elementary step CHCHCHCHCC* + O* → CCHCHCHCC* + OH* on Mo(111) by harmonic transition-state theory on optB88-vdW//rev-vdW-DF2 (remark: the same calculation in rev-vdW-DF2 missed its lab check on barriers) -> log10 of the forward reaction rate per site in s⁻¹ at unit coverages and 200 °C 5.7, log10 of the forward reaction rate per site in s⁻¹ at unit coverages and 300 °C 6.9, log10 of the forward reaction rate per site in s⁻¹ at unit coverages and 400 °C 7.8, log10 kb (s⁻¹ per site, unit coverages) at 300 °C 7.5